Crystal; Symmetry; Method; Remark; Energy of mixing from TiIrGe and TiIrSi in the P-6m2 structure [meV/atom]
ordered TiIrSi₀.₅Ge₀.₅; P6̄m2; DFT-r2SCAN; doubtful: the cell and its end members may not have kept one structure; 6.621